Relaxed structures from a DFT study of the aqueous equilibrium [TiO(H2O)5]²⁺ + C6H6O3 ⇌ [Ti(C6H5O3)(OH)(H2O)3]²⁺ + 2 H2O; ligand, in any protonation state: maltolate

They can include metastable forms and fragments. Learned potentials proposed many of the starting structures.

A dissolved species (6 C, 14 H, 8 O and 1 Ti atoms, charge +2, singlet), relaxed in B3LYP-D4 in a continuum of water:
29
pbc="F F F"
Ti 0.276 -0.375 1.676
C 0.704 1.677 -2.36
C -0.32 0.605 -2.372
O -0.942 0.409 -3.538
C -1.886 -0.52 -3.698
C -2.268 -1.325 -2.668
C -1.65 -1.172 -1.405
O -2.03 -1.954 -0.424
C -0.641 -0.172 -1.262
O -0.001 0.049 -0.128
H 0.779 2.147 -3.347
H 1.683 1.258 -2.073
H 0.444 2.436 -1.605
H -2.288 -0.546 -4.71
H -3.042 -2.079 -2.814
O 1.945 -1.581 1.226
O -0.967 1.209 2.305
O -0.797 -1.597 1.921
O 1.884 1.411 1.547
O 1.053 -0.369 3.689
H -1.556 -1.801 0.444
H 2.063 -2.406 1.727
H 2.817 -1.152 1.182
H -1.572 1.065 3.053
H -0.551 2.077 2.443
H 2.671 1.398 2.115
H 2.216 1.559 0.647
H 1.524 0.41 4.031
H 0.453 -0.659 4.397

A dissolved species (6 C, 12 H, 7 O and 1 Ti atoms, charge +2, singlet), relaxed in B3LYP-D4 in a continuum of water:
26
pbc="F F F"
Ti -0.068 -1.652 -0.571
C -1.355 1.753 2.739
C -0.506 1.851 1.529
O -0.028 3.086 1.268
C 0.751 3.36 0.218
C 1.132 2.409 -0.684
C 0.664 1.089 -0.472
O 0.901 0.061 -1.207
C -0.166 0.837 0.666
O -0.546 -0.44 0.778
H -1.7 0.722 2.878
H -0.784 2.072 3.626
H -2.226 2.421 2.642
H 1.034 4.412 0.176
H 1.768 2.667 -1.531
O -1.764 -1.095 -1.617
O 0.469 -2.366 -2.445
O -0.626 -3.143 0.162
O 1.842 -2.088 0.108
H -2.505 -0.686 -1.136
H -2.141 -1.683 -2.294
H 0.762 -3.289 -2.545
H 0.98 -1.825 -3.072
H -0.619 -3.88 0.792
H 2.126 -3.012 0.214
H 2.603 -1.579 -0.222

A dissolved species (6 C, 12 H, 7 O and 1 Ti atoms, charge +2, singlet), relaxed in B3LYP-D4 in a continuum of water:
26
pbc="F F F"
Ti 2.011 0.953 0.654
C -3.137 -0.36 -1.04
C -1.931 -1.11 -0.613
O -2.077 -2.448 -0.648
C -1.103 -3.295 -0.313
C 0.123 -2.858 0.093
C 0.356 -1.463 0.154
O 1.485 -0.955 0.521
C -0.718 -0.594 -0.217
O -0.404 0.719 -0.132
H -4.033 -0.814 -0.591
H -3.241 -0.412 -2.138
H -3.084 0.696 -0.744
H -1.406 -4.338 -0.403
H 0.906 -3.567 0.362
O 3.542 0.877 1.169
O 1.613 3.022 0.478
O 2.342 1.06 -1.384
O 1.054 1.135 2.48
H -1.1 1.329 -0.425
H 1.616 1.255 -2.001
H 0.104 1.339 2.531
H 1.437 3.405 -0.399
H 1.487 1.532 3.255
H 1.002 3.449 1.103
H 3.157 1.443 -1.752

A dissolved species (6 C, 14 H, 8 O and 1 Ti atoms, charge +2, singlet), relaxed in B3LYP-D4 in a continuum of water:
29
pbc="F F F"
Ti 0.259 0.799 -1.619
C -1.089 0.203 2.672
C -0.459 -1.013 2.104
O -0.385 -2.066 2.923
C 0.158 -3.227 2.548
C 0.67 -3.398 1.298
C 0.624 -2.323 0.379
O 1.122 -2.502 -0.82
C 0.036 -1.094 0.805
O -0.058 -0.03 0.027
H -1.382 0.032 3.715
H -0.386 1.05 2.618
H -1.975 0.48 2.078
H 0.137 -3.978 3.337
H 1.111 -4.352 1.008
O 2.031 1.75 -1.019
O -1.698 0.572 -2.33
O 0.97 -0.422 -2.462
O -0.766 2.671 -0.446
O 0.301 2.345 -3.152
H 2.001 2.355 -0.257
H 0.982 3.034 -3.065
H 1.059 -1.705 -1.426
H -2.432 0.901 -1.783
H -0.699 2.609 0.521
H -1.971 -0.29 -2.687
H -0.529 2.807 -3.357
H 2.845 1.225 -0.937
H -0.474 3.568 -0.671

A dissolved species with 12 outer waters (6 C, 36 H, 19 O and 1 Ti atoms, charge +2, singlet), relaxed in B3LYP-D4 in a continuum of water:
62
pbc="F F F"
Ti -0.46 0.149 1.144
C -1.049 4.223 3.847
C -0.52 4.057 2.473
O -0.138 5.206 1.872
C 0.355 5.247 0.631
C 0.515 4.128 -0.131
C 0.14 2.885 0.439
O 0.217 1.736 -0.128
C -0.39 2.882 1.772
O -0.731 1.675 2.228
H -1.323 3.248 4.268
H -0.29 4.698 4.49
H -1.936 4.877 3.835
H 0.605 6.261 0.319
H 0.922 4.195 -1.14
O -2.253 0.276 0.231
O 0.114 -0.995 -0.515
O -0.891 -1.15 2.23
O 1.553 0.011 1.59
H -2.442 1.056 -0.381
H -2.608 -0.558 -0.21
H -0.083 -1.97 -0.428
H 1.083 -0.869 -0.759
H -0.712 -2.129 2.39
H 1.813 -0.872 2.031
H 2.123 0.082 0.784
O 2.486 1.5 -2.983
H 1.519 1.645 -3.102
H 2.796 1.14 -3.828
O 2.201 -2.251 2.677
H 2.931 -2.675 2.159
H 1.432 -2.851 2.589
O -0.311 1.832 -2.816
H -0.061 1.749 -1.867
H -0.637 0.936 -3.052
O -0.859 -3.469 -0.315
H -1.743 -3.092 -0.554
H -0.648 -4.119 -1.002
O 2.597 -0.286 -0.904
H 3.334 -0.924 -1.047
H 2.616 0.355 -1.659
O -5.644 -2.514 -1.226
H -5.824 -3.346 -1.694
H -6.164 -1.849 -1.705
O -1.257 -0.811 -2.971
H -0.709 -0.907 -2.161
H -0.847 -1.398 -3.625
O -2.991 -1.91 -1.034
H -2.648 -1.643 -1.913
H -3.95 -2.126 -1.146
O -2.714 2.323 -1.353
H -1.988 2.291 -2.014
H -3.532 2.227 -1.865
O 4.652 -2.111 -1.169
H 4.599 -2.694 -1.944
H 5.526 -1.693 -1.231
O -0.231 -3.658 2.312
H -0.49 -3.805 1.368
H -0.706 -4.316 2.842
O 4.2 -3.438 1.24
H 4.408 -2.976 0.395
H 5.042 -3.485 1.717

A dissolved species with 12 outer waters (6 C, 36 H, 19 O and 1 Ti atoms, charge +2, singlet), relaxed in B3LYP-D4 in a continuum of water:
62
pbc="F F F"
Ti -0.261 0.243 0.766
C -2.011 3.501 4.035
C -1.073 3.679 2.901
O -0.647 4.95 2.714
C 0.198 5.294 1.738
C 0.701 4.391 0.848
C 0.293 3.039 0.983
O 0.65 2.06 0.237
C -0.609 2.706 2.049
O -0.923 1.412 2.109
H -2.319 2.451 4.11
H -1.529 3.808 4.977
H -2.903 4.132 3.892
H 0.425 6.361 1.745
H 1.386 4.708 0.062
O -1.923 0.578 -0.306
O 0.536 -0.325 -0.969
O -0.72 -1.352 1.466
O 1.611 -0.08 1.624
H -2.798 0.604 0.196
H -2.091 0.098 -1.187
H 0.354 -1.271 -1.297
H 0.589 0.287 -1.76
H -0.078 -2.018 1.832
H 1.756 -1.019 1.903
H 2.395 0.18 1.053
O 0.116 -2.73 -1.807
H -0.789 -3.012 -1.539
H 0.767 -3.259 -1.285
O -2.5 -0.698 -2.497
H -1.771 -0.785 -3.148
H -2.612 -1.61 -2.14
O 3.134 1.984 -2.113
H 2.326 1.666 -2.576
H 3.843 1.926 -2.771
O -3.291 -2.231 1.232
H -3.552 -2.847 1.934
H -2.362 -1.962 1.439
O -4.188 0.363 0.991
H -4.194 0.821 1.846
H -4.027 -0.587 1.203
O 2.106 -3.781 -0.252
H 2.431 -4.69 -0.335
H 2.852 -3.192 -0.551
O 4.048 -2.076 -1.012
H 4.068 -1.948 -1.973
H 3.92 -1.171 -0.637
O -2.554 -3.162 -1.247
H -3.055 -3.931 -1.556
H -2.9 -2.949 -0.346
O 1.452 -2.727 2.145
H 1.7 -3.252 2.92
H 1.734 -3.232 1.338
O 3.656 0.453 0.047
H 4.441 0.827 0.477
H 3.467 1.042 -0.736
O 0.714 1.1 -3.175
H 0.425 0.328 -3.723
H 0.025 1.775 -3.279
O -0.232 -1.25 -4.129
H 0.032 -1.931 -3.471
H -0.239 -1.689 -4.993

A dissolved species with 12 outer waters (6 C, 38 H, 20 O and 1 Ti atoms, charge +2, singlet), relaxed in B3LYP-D4 in a continuum of water:
65
pbc="F F F"
Ti -0.024 -0.225 -0.682
C 0.034 -1.25 3.79
C 0.002 -2.441 2.908
O -0.145 -3.617 3.528
C -0.213 -4.771 2.865
C -0.113 -4.812 1.506
C 0.065 -3.606 0.789
O 0.188 -3.666 -0.517
C 0.107 -2.379 1.52
O 0.238 -1.205 0.943
H 0.041 -1.553 4.844
H 0.921 -0.636 3.569
H -0.85 -0.62 3.597
H -0.345 -5.631 3.521
H -0.163 -5.765 0.979
O 1.768 0.701 -0.531
O -2.022 -0.76 -0.615
O 0.364 -1.354 -1.827
O -0.81 1.466 1.097
O -0.678 1.393 -1.818
H 1.925 1.615 -0.143
H -0.128 2.222 -1.871
H 0.288 -2.779 -0.978
H -2.585 -0.413 0.124
H -1.618 1.033 1.461
H -2.547 -0.844 -1.465
H -1.078 1.232 -2.719
H 2.442 0.565 -1.269
H -1.139 2.242 0.617
O 0.867 3.565 -1.922
H 1.339 3.564 -1.05
H 0.445 4.433 -2.01
O -3.341 -2.468 2.583
H -2.771 -3.03 2.035
H -3.077 -2.663 3.515
O 4.861 3.727 0.52
H 5.127 4.331 -0.192
H 5.43 2.95 0.403
O -2.649 -2.938 5.205
H -3.212 -3.601 5.635
H -1.763 -3.335 5.199
O -3.181 -1.041 -2.961
H -2.696 -0.38 -3.511
H -4.116 -0.796 -3.028
O 0.732 0.558 -5.359
H 0.799 0.749 -6.307
H 1.289 1.243 -4.915
O 2.262 2.383 -3.963
H 2.785 3.025 -4.467
H 1.783 2.903 -3.272
O -1.671 0.876 -4.226
H -0.826 0.746 -4.74
H -2.137 1.612 -4.652
O -3.099 0.053 1.689
H -3.96 0.487 1.776
H -3.193 -0.849 2.102
O 1.028 2.589 2.798
H 0.606 3.296 3.309
H 0.294 2.15 2.306
O 3.445 0.403 -2.514
H 4.358 0.625 -2.274
H 3.138 1.141 -3.099
O 2.19 3.124 0.394
H 1.836 3.085 1.316
H 3.153 3.34 0.456

A dissolved species with 12 outer waters (6 C, 38 H, 20 O and 1 Ti atoms, charge +2, singlet), relaxed in B3LYP-D4 in a continuum of water:
65
pbc="F F F"
Ti -0.473 -0.261 -1.081
C -1.588 -1.428 3.187
C -0.572 -2.321 2.58
O -0.029 -3.224 3.404
C 0.9 -4.092 3.001
C 1.344 -4.105 1.714
C 0.807 -3.18 0.787
O 1.234 -3.218 -0.453
C -0.181 -2.255 1.245
O -0.737 -1.355 0.461
H -1.777 -1.715 4.229
H -1.239 -0.384 3.15
H -2.526 -1.474 2.612
H 1.237 -4.754 3.798
H 2.102 -4.821 1.399
O 1.195 0.576 -0.259
O -2.372 -0.514 -1.753
O 0.346 -1.331 -2.06
O -1.426 1.409 0.636
O -0.484 1.422 -2.322
H 1.171 0.852 0.7
H 0.24 2.09 -2.178
H 0.85 -2.511 -1.06
H -3.139 0.075 -1.492
H -0.802 1.302 1.382
H -2.498 -0.764 -2.725
H -1.338 1.949 -2.365
H 2.096 0.188 -0.459
H -1.286 2.34 0.334
O 1.33 3.343 -1.806
H 1.499 3.969 -2.527
H 2.224 3.03 -1.508
O 2.319 -0.754 3.566
H 1.836 -1.427 4.073
H 2.905 -0.332 4.215
O -3.969 1.1 1.554
H -3.012 1.194 1.314
H -4.042 0.218 1.951
O 0.861 1.191 2.289
H 1.219 2.036 2.601
H 1.326 0.492 2.81
O -0.913 3.939 -0.285
H -0.837 4.691 0.322
H -0.04 3.853 -0.734
O -2.649 2.954 -2.252
H -3.34 2.396 -1.831
H -2.253 3.477 -1.523
O 3.614 -0.321 -0.696
H 3.709 -0.916 -1.455
H 3.801 -0.87 0.115
O 0.03 -1.525 -4.774
H 0.252 -1.441 -3.817
H 0.446 -0.759 -5.198
O -2.629 -1.188 -4.267
H -2.992 -0.46 -4.794
H -1.688 -1.287 -4.568
O -4.377 1.093 -1.106
H -5.264 0.858 -1.417
H -4.407 1.083 -0.112
O 3.954 -1.776 1.536
H 4.851 -1.749 1.901
H 3.374 -1.444 2.26
O 3.813 2.467 -1.076
H 4.15 2.872 -0.262
H 3.839 1.5 -0.91
